Calculated properties

InGaZnO4 with an amorphous structure, O atom (bonded to 1 In, 1 Ga and 2 Zn; 3.23 Å from the defect) at interstitial H (charge -1; as a hydroxyl; nearest metals Zn at 2.3 Å, In at 2.4 Å, Zn at 2.4 Å, Zn at 2.5 Å and Zn at 2.8 Å)
functional: r2SCAN meta-GGA
remark: such values missed their lab check; a learned potential made the glass; it may ionize in a larger cell; metals trap two of the electrons, and in HSE06 such forms are almost never as stable as charge +1; includes a lasting rearrangement of the glass
quadrupole coupling C_Q of ¹⁷O: 2.73 MHz
field-gradient asymmetry η: 0.62